When an O atom (neighbours Zn at 1.91 Å (which has 4 O), Zn at 1.95 Å (3 O), Zn at 2.05 Å (4 O), In at 2.23 Å (5 O); 2.68 Å from the defect) at an O vacancy (charge 0; the missing O was bonded to 2 In, 1 Ga and 1 Zn; nearest metals Ga at 1.6 Å, In at 1.9 Å, Zn at 2.0 Å, In at 2.3 Å and In at 3.6 Å) in amorphous InGaZnO<sub>4</sub> cooled from the melt at 270 K/ps is calculated with r2SCAN (remark: such values missed their lab check; a learned potential made the glass), the ¹⁷O quadrupolar coupling constant C_Q is 2.58 MHz and the quadrupolar asymmetry is 0.31.